First-principles data

[r2SCAN+U] BaCo2O4 (space group C2/m): atomic volume = 15.3 Å³ per atom
[PBE] GdSiTi (space group P4/nmm): modulus of rigidity (G) = 46 GPa, elastic modulus (E) = 116 GPa
[r2SCAN] Fe3AsH (space group R-3m): atomic volume = 10.6 Å³ per atom
[a study of an altermagnet's splitting in HSE06 (with r2SCAN+U's k-mesh correction)] FeMnO6Sm2 (space group P2_1/c) (remark: from a coarse k-mesh): HSE06-calculated average altermagnetic (AM) splitting of opposite-spin bands = 0.126 eV
[r2SCAN] YGa2Ge2 (space group R-3m): bulk modulus B0 = 70 GPa
[PBE] CrLiTe2 (space group P-3m1): ρ = 5.59 g cm⁻³, decomposition energy ΔEd (compound minus competing phases) = -8 meV atom⁻¹, E_coh = 3.16 eV atom⁻¹
[r2SCAN] CsNaO6Ta2 (space group Fm-3m): modulus of rigidity (G) = 129.7 GPa, elastic modulus (E) = 321 GPa
[r2SCAN] Bi2KLiMg2 (space group P-3m1): ρ = 4.80 g cm⁻³, decomposition energy ΔEd (compound minus competing phases) = 44 meV atom⁻¹, E_coh = 2.28 eV atom⁻¹
[r2SCAN] MoMn4B5 (space group Cmcm): magnetic moment per atom = 0.95 μ_B/atom
[r2SCAN] AgAs2LiS4 (space group P1): ρ = 3.94 g cm⁻³, decomposition energy ΔEd (compound minus competing phases) = 22 meV atom⁻¹, E_coh = 3.17 eV atom⁻¹
[the free ion's multiplets] Al4Mo2Sm (space group I4/mmm): μ_eff (free f ion, 300 K) = 1.6 Bohr magnetons
[r2SCAN] NaTlMn2O8 (space group I-4): ρ = 4.48 g cm⁻³, E_coh = 4.02 eV atom⁻¹
[r2SCAN+rVV10] RbMo3O9 (space group C2/m): ΔEf = -2.19 eV atom⁻¹
[r2SCAN0] KAlSi2O6 (space group I41): ΔEf = -3.10 eV atom⁻¹; vs measured: KAlSi2O6 (leucite, I41/a): formation enthalpy -2942 kJ/mol (298 K)
[PBE0] BaF6Pb2 (space group P-6): atomic volume = 16.4 Å³ per atom
[r2SCAN] LiCoGa2 (space group Fm-3m): ρ = 6.97 g cm⁻³, decomposition energy ΔEd (compound minus competing phases) = 52 meV atom⁻¹, E_coh = 3.22 eV atom⁻¹, DOS at the Fermi level = 0.51 per eV per atom